Calculated properties

Co6Ga5Ge in Cmmm
functional: DFT (r2SCAN)
worst-axis resistivity scaling figure of merit ρ_0 × λ: 19.7 ×10⁻¹⁶ Ω m²